Within harmonic transition-state theory on RPBE//rev-vdW-DF2, the reaction Ni(tmeda)Cl2* + Si* → Ni(tmeda)Cl* + SiCl* on Si-terminated NiSi2(111) (tmeda: tetramethylethylenediamine) (remark: further bonds break past the saddle) is found to have a log10 of the forward rate constant in s⁻¹ (200 °C, per site at unit coverages) of 5.7, a log10 of the forward rate constant in s⁻¹ (300 °C, per site at unit coverages) of 6.9, a log10 of the forward rate constant in s⁻¹ (400 °C, per site at unit coverages) of 7.8 and a log10 of the backward rate constant in s⁻¹ (300 °C, per site at unit coverages) of -0.7. Within r2SCAN+rVV10, the band of the bend of OH bonded to two Hf (one mode per cell) at the reacting site after the step OH* + CF3COOH → O2CCF3* + H2O on hydroxylated (-111) surface of monoclinic HfO2 with 2.3 terminal OH/nm² and 2.3 bridging OH/nm² (cell area 1.3 nm²) (remark: not checked against measurements; the product may have lower forms) is found to have an infrared intensity (per cell, field normal to the surface) of 5.2 km/mol. Within DFT-r2SCAN, Cl substituting for Al at the Σ5 (210)[001] symmetric tilt grain boundary in CsCl-type NiAl (substituting for Al 3.5 Å from the boundary plane, one solute atom per 0.73 nm²) (remark: not checked against measurements) is found to have a segregation energy from a substitutional site in bulk NiAl (negative if bound) of -0.21 eV. Within r2SCAN+rVV10//rev-vdW-DF2, CH3CHC* → CH2CHC* + H* on Ni/Si-terminated NiSi(111) (remark: the same calculation in rev-vdW-DF2 missed its lab check) is found to have an activation barrier from the adsorbed reactant of 1.32 eV. The etch step (*O)HfF3 + HF(g) → *OH + HfF4(g) (HF breaking the last Hf-O back bond; once the site has reacted with 2 HF; Hf in place of the reacting Si atom; the site also has a dative bond to *OH) on α-cristobalite SiO2(101) surface with 4.9 single silanols/nm² (1.63 nm² surface cell) was studied in r2SCAN+rVV10 (remark: the reference surface relaxed to a lower form), where its change in the cell's outward dipole (after the step, with any gaseous product gone, from the surface before the step) equals 0.76 e Å. Within DFT-r2SCAN, C (space group Fd-3m) (under equibiaxial tensile strain in the (100) plane, relaxed along the normal) is found to have a strain energy (at 0.8% biaxial strain) of 2.6 meV/atom, a strain energy (at 2% biaxial strain) of 16.1 meV/atom, a strain energy (at 4% biaxial strain) of 62.3 meV/atom, a strain energy (at 6% biaxial strain) of 135.0 meV/atom, a strain energy (at 8% biaxial strain) of 230.7 meV/atom and a strain energy (at 10% biaxial strain) of 346.6 meV/atom. Within ωB97M-V//ωB97X-D3(BJ), gaseous HfF3 (name: hafnium trifluoride) is found to have a change in the cation's energy on relaxing from the neutral's geometry of -0.32 eV and a change in the anion's energy on relaxing from the neutral's geometry of 0.00 eV. 4-layer MoS2 with AbA CaC BcB CbC stacking (stacking order: bottom → top, anions: uppercase) was studied in rev-vdW-DF2 with spin-orbit coupling (remark: not checked against measurements), where its share of the conduction band minimum on layer 1 from the bottom equals 5 %, its share of the conduction band minimum on layer 2 from the bottom equals 24 %, its share of the conduction band minimum on layer 3 from the bottom equals 49 % and its share of the conduction band minimum on layer 4 from the bottom equals 22 %. La3Pt4Zn4 (space group Immm) (crystal structure from r²SCAN, cell edges a, b, c in order of increasing length) was studied in DFT-r2SCAN, where its mean Fermi velocity equals 4.92 ×10⁵ m/s. the reaction MoO(NH)(OH)* → MoO2(NH)* + H* on Mo/N-terminated β-Mo2N(001) was studied in optB88-vdW//rev-vdW-DF2 (remark: the same calculation in rev-vdW-DF2 missed its lab check; the program warned about an electronic state), where its activation barrier from the adsorbed reactant equals 0.84 eV. the aqueous cleavage of the Si-F bond of SiH3-F by acid hydrolysis with H3O⁺ (3 further explicit waters, etchant at 1 mol/L, associative path) was studied in r2SCAN-D4/SMD//B3LYP-D4 (remark: this method missed its lab check; the change with temperature is unreliable; probably too high, as the hydronium must stay beside the bond), where its log10 of the Eyring rate per bond in s⁻¹ (80 °C, 1 mol/L of etchant) equals 1.3 and its log10 of the Eyring rate per bond in s⁻¹ (160 °C, 1 mol/L of etchant) equals 2.1. AlFI2* → AlFI* + I* on Al/Rh-terminated RhAl(110) was studied in RPBE//rev-vdW-DF2 (remark: this method puts whole depositions too far uphill; a bond is so stretched that an adsorbate may be little more than its pieces; a pose with a barely broken bond is lower), where its reaction energy (each species adsorbed separately) equals -0.17 eV. Within scalar-relativistic CCSD(T), a free pair of neutral iron and molybdenum atoms (lowest electronic state found, relative to the separated-atom limit) (remark: not checked against measurements) is found to have an interaction energy (0.3 Å apart) of 7201.4 eV, an interaction energy (0.35 Å apart) of 4806.4 eV, an interaction energy (0.4 Å apart) of 3350.8 eV, an interaction energy (0.45 Å apart) of 2395.6 eV, an interaction energy (0.5 Å apart) of 1750.5 eV and an interaction energy (0.6 Å apart) of 981.4 eV. Within RPBE//rev-vdW-DF2, the reaction CH3C(CH2)(CH3)N* → CH3C(CH2)CH3* + N* on Si-terminated Mo5Si3(110) (remark: not checked against measurements) is found to have a reaction energy (each species adsorbed separately) of -0.50 eV. the ionizing collision of an electron with a free GeI4 molecule producing GeI3 + I⁺ + 2e was studied in r2SCAN-D4//ωB97X-D3(BJ) (remark: not checked against measurements), where its thermochemical threshold energy at 0 K equals 12.55 eV. Cd on Ga's site at the inversion domain boundary of the type IDB* on (10-10) in GaN (space group P63mc) (in the q = -1 charge state) was studied in PBEsol on r2SCAN geometries (remark: not checked against measurements), where its segregation energy (on the site nearest the fault plane, negative if bound) equals -0.059 eV. Within DFT-PBEsol, a single Pd adatom on the Ta(110) surface (remark: the same calculation in r2SCAN+rVV10 missed its lab check on barriers) is found to have a hopping diffusion barrier in the easiest direction of 0.533 eV. Within rev-vdW-DF2 with spin-orbit coupling, a 5-layer stack of InSe in AbbA BccB CaaC AbbA BccB stacking (stacking order: bottom → top, anions: uppercase) (remark: not checked against measurements) is found to have a mean electrostatic potential at layer 2's atoms minus layer 1's (from the bottom) of 14.7 mV, a mean electrostatic potential at layer 3's atoms minus layer 2's (from the bottom) of -2.0 mV, a mean electrostatic potential at layer 4's atoms minus layer 3's (from the bottom) of -7.3 mV and a mean electrostatic potential at layer 5's atoms minus layer 4's (from the bottom) of -28.3 mV. Within PBE0-D3(BJ)//ωB97X-D3(BJ), gas-phase negative ion formation via e⁻ + H2CS → HCS⁻ + H (remark: not checked against measurements) is found to have a thermochemical threshold energy at 0 K of 3.02 eV. the reaction SiH2Cl* → SiH2* + Cl* on Si-terminated MnP-type RhSi(011) (axes b < a < c) was studied in harmonic transition-state theory on RPBE//rev-vdW-DF2, where its log10 of the forward rate constant in s⁻¹ (200 °C) equals 11.7, its log10 of the forward rate constant in s⁻¹ (300 °C) equals 12.0, its log10 of the forward rate constant in s⁻¹ (400 °C) equals 12.1 and its log10 of the backward rate constant in s⁻¹ (300 °C, per site at unit coverages) equals 9.4. the gas-phase reaction Zn(dmap)2 + H2O → Zn(OH)(dmap) + Hdmap (dmap: 1-dimethylamino-2-propoxo) was studied in transition-state theory on PBE0-D3(BJ) (remark: not checked against measurements; the saddle lies below the separated products; the reactants first form a complex; the barrier from the reactants' complex may be much higher), where its log10 of the rate per molecule in s⁻¹ under 100 Pa of the co-reactant (200 °C) equals 4.9, its log10 of the rate per molecule in s⁻¹ under 100 Pa of the co-reactant (300 °C) equals 4.5 and its log10 of the rate per molecule in s⁻¹ under 100 Pa of the co-reactant (400 °C) equals 4.1. A Se atom (in HSe, which has no bond to the surface; bonded to H; accepting 4 H bonds from N) of reacted H2Se (split into HSe (with no bond to the surface) and H (on N)) on NH2/NH-terminated β-Si3N4(0001) with 6.0 NH2 nm⁻² and 6.0 NH nm⁻² (0.67 nm⁻² coverage) was studied in r2SCAN ΔSCF on r2SCAN+rVV10 geometries (remark: its lab check passed, but had no case like this; its calibration, in a metal, may not carry over; other products may be lower), where its core-level Se 3d5/2 binding energy (from the vacuum level of the adsorbate-free surface, calibrated to one measured line) equals 56.95 eV. Within LAK on r2SCAN geometries, an In atom (neighbours O at 2.13, 2.17, 2.25, 2.32 and 2.34 Å; nearest metal Ga at 3.08 Å; 2.16 Å from the defect) with the most spin in its sphere at an O vacancy (charge +1; the missing O was bonded to 1 In, 1 Ga and 1 Zn; nearest metals In at 2.2 Å, Ga at 2.5 Å, Zn at 2.6 Å, Zn at 2.7 Å and In at 3.4 Å) in amorphous InGaZnO_x (In/Ga/Zn molar ratio 3/2/1) (remark: not checked against measurements; a learned potential made the glass; it may ionize in a larger cell; the isotropic part lacks core polarization; this form is never the stable one in HSE06) is found to have an isotropic ¹¹⁵In hyperfine coupling of 3697 MHz, a principal ¹¹⁵In hyperfine value (smallest in size) of 3652 MHz, a principal ¹¹⁵In hyperfine value (middle in size) of 3654 MHz and a principal ¹¹⁵In hyperfine value (largest in size) of 3785 MHz. Within r2SCAN on r2SCAN+rVV10 geometries, a C atom (bonded to 2 H, N and C; one of 2 alike) of gaseous bis(1-dimethylamino-2-methyl-2-propoxo)tin (Sn(dmamp)2) (isolated molecule) is found to have a Bader charge of C (ground state) of 0.39 e and a Bader charge of C (with the core hole, counting its charge) of -0.75 e. Within r2SCAN+rVV10, non-polar orthorhombic (Pbcn) HfO2 with Si on 6.25% of the cation sites, with the dopants filling adjacent cation planes in turn, normal to the polar phase's b axis (Hf30Si2O64 cell at its equilibrium lattice parameters) (remark: not checked against measurements) is found to have an energy relative to the polar Pca21 phase of 33.3 meV per formula unit. Within CCSD(T)//ωB97X-D3(BJ), the electron-impact fragmentation of SnCl3Br gas into the cation SnCl2Br⁺ and the atomic anion Cl⁻ (remark: not checked against measurements) is found to have a thermochemical threshold energy at 0 K of 8.53 eV. IrI* dissociation into Ir* + I* over Si-terminated IrSi(011) (axis order b < a < c) was studied in harmonic transition-state theory on r2SCAN+rVV10//rev-vdW-DF2 (remark: the same calculation in rev-vdW-DF2 missed its lab check on barriers), where its log10 of the forward rate constant in s⁻¹ (200 °C) equals 6.1, its log10 of the forward rate constant in s⁻¹ (300 °C) equals 7.2, its log10 of the forward rate constant in s⁻¹ (400 °C) equals 8.0 and its log10 of the backward rate constant in s⁻¹ (300 °C, per site at unit coverages) equals 12.6. Within PBE0-D3(BJ), the gas-phase reaction Ta(NMe2)5 + HF → TaF(NMe2)4 + HNMe2 (remark: not checked against measurements) is found to have a reaction enthalpy at 298 K of -108.2 kJ/mol and a reaction entropy at 298 K and 1 bar of 51 J/(mol K). Within scalar-relativistic CCSD(T), a free pair of neutral ruthenium and cadmium atoms (lowest electronic state found, relative to the separated-atom limit) (remark: not checked against measurements) is found to have an interaction energy (0.9 Å apart) of 353.2 eV, an interaction energy (1 Å apart) of 223.4 eV, an interaction energy (1.1 Å apart) of 145.7 eV, an interaction energy (1.2 Å apart) of 96.28 eV, an interaction energy (1.3 Å apart) of 63.22 eV and an interaction energy (1.4 Å apart) of 41.76 eV. Cl substituting for Al at the coincidence interface of Al-terminated θ-CuAl2(001) with Ti(0001) (one solute atom per 1.08 nm², matched at 3:15 surface cells, rotated by 15°, Ti strained by 0.1% and -3.6%) was studied in DFT-r2SCAN (remark: this method missed its lab check; an idealized interface, with no sites tried inside the Ti; the partner has distorted; the host has moments that may be an artifact; the interface was relaxed in a higher electronic state; the conductor would break within itself first), where its Rice-Wang change in the work of separation per solute atom (negative if embrittling) (solute on the Ti fracture surface) equals -2.52 eV and its change in the work of separation per area (solute on the Ti fracture surface) equals -0.37 J/m². the ionizing collision of an electron with a free SiH3(CF3) molecule producing SiH2(CF3) + H⁺ + 2e was studied in ωB97M-V//ωB97X-D3(BJ) (remark: not checked against measurements), where its thermochemical threshold energy at 0 K equals 17.43 eV. Within CCSD(T)//ωB97X-D3(BJ), the gas-phase dissociative ionization e⁻ + SeCl3 → SeCl2 + Cl⁺ + 2 e⁻ (remark: not checked against measurements) is found to have a thermochemical threshold energy at 0 K of 13.85 eV.